Simulation summary

CaGa$_{2}$Se$_{2}$Te$_{2}$ (Cccm, #66) by WC => calculated smallest direct gap 1.037 eV
Na2YScTe4 (P2/m) by mBEEF => calculated smallest direct gap 1.401 eV
wurtzite-derived Mg$_{2}$PN$_{3}$ by WC => calculated smallest direct gap 4.406 eV
In2TiSe3 (P21/m), on the lattice of In2ZrSe3 by r²SCANh (remark: doubtful) => calculated smallest direct gap 0.448 eV
C$_{7}$H$_{3}$ClN$_{2}$O$_{2}$ (P$\bar{1}$, #2), at a pressure of 3 GPa by evGW0@r²SCAN => calculated smallest direct gap 5.598 eV
CBr4 (I-42m), at 2 GPa by r²SCAN+D3(BJ) => calculated smallest direct gap 2.804 eV
In8P7Sb (P-4m2), on the lattice of In8As7Sb by hybrid DFT (HSE06) => calculated smallest direct gap 0.560 eV
In$_{2}$Ga$_{2}$BAs$_{5}$ (Cm, #8), uniaxial strain ε = -1% along [100] by hybrid DFT (HSE06) => calculated smallest direct gap 0.980 eV, energy relative to the unstrained cell 1.131 meV/atom, uniaxial stress, positive in tension -1.395 GPa
vacancy-ordered double perovskite Rb2SeBr6 (Fm-3m) by mTASK => calculated smallest direct gap 3.006 eV
HfPd$_{2}$Se$_{6}$ (C2/m, #12), +1% (010) biaxial strain by hybrid DFT (HSE06) => calculated smallest direct gap 1.086 eV
Mg$_{2}$Be$_{2}$ZnTe$_{5}$ (R3m, #160) by M11-L => calculated smallest direct gap 0.666 eV
PbSrInSbO$_{6}$ (F$\bar{4}$3m, #216), keeping the PbSrBiSbO$_{6}$ lattice by HLE17 => calculated smallest direct gap 0.573 eV
Cu$_{2}$HPS$_{4}$ (P1, #1) by hybrid DFT (HSE06) => calculated smallest direct gap 2.466 eV
hafnium oxide (Pca2$_{1}$, #29), uniaxial strain ε = -1.5% along [001] by B1WC => calculated smallest direct gap 6.092 eV [experimental value: unstrained HfO2 (phase not stated): smallest direct gap = 5.9 eV]
KAgHgS2 (C2/m), +1.5% biaxial strain in the (010) plane by GW (G0W0 from HSE06) => calculated smallest direct gap 1.501 eV
LaYIn$_{2}$O$_{6}$ (P4/mmm, #123) by hybrid DFT (HSE06) => calculated smallest direct gap 4.113 eV